DFT results

| compound | symmetry | case | functional | result |
|---|---|---|---|---|
| Li$_2$MnBr$_2$Cl$_2$ | Pmm2, #25 | - | MACE-MPA-0 (machine-learned potential) | incompressibility 21 GPa |
| PtAuAg$_2$ | P-6m2, #187 | - | HSE06 | computed band gap 0.00 eV |
| SrMgNiGa | R3m | neutral Ga-on-Ni antisite, 32-atom cell, from the pure elements | PBEsol | energy of formation -0.24 eV |
| Sr$_2$ScSbO$_6$ | P2$_1$/c, #14 | (010) surface plane, 5.7 Å film | r2SCAN+rVV10 | electron affinity 2.18 eV |
| CdHgTe$_2$ | P3m1, #156 | Cu substituting for Cd (site 3 of 3), 1 in 9 | r2SCAN | substitution energy E$_{sub}$ 1.32 eV |
| In$_6$Al$_3$GaP$_{10}$ | C2, #5 | - | GFN1-xTB (tight binding) | V/N 24.4 Å3/atom |
| Zr$_2$CoS$_4$ | Cm, #8 | (010) surface plane, 3.6 Å film | PBEsol | electron affinity 4.98 eV |
| HfZr4TiN6 | Pm | B substituting for N (next to 2 Ti and 4 Zr), 1 in 12 | HSE06 | density of states N(E) averaged over approximately E$_F$ ± 0.4 eV 0.271 states/eV per atom |
| HfTa2Nb2 | - | (0001) film, about 10 Å thick (on the ordered crystal's own axes) | PBEsol | electron work function 4.09 eV |
| Zr$_4$NiGa | P4/mcc, #124 | (101) surface plane, 8.2 Å film | r2SCAN-L | density of states N(E) averaged over approximately E$_F$ ± 0.2 eV 1.117 states/eV per atom |
| Co$_3$PdNi | R3m, #160 | (11-20) surface plane, 6.4 Å film | PET-OMat-S (machine-learned potential) | surface energy γ 2.00 J/m² |
| YScAl$_2$N$_4$ | P2/m, #10 | Ti substituting for Sc, 1 in 4 | PBEsol | substitution energy E$_{sub}$ 0.74 eV |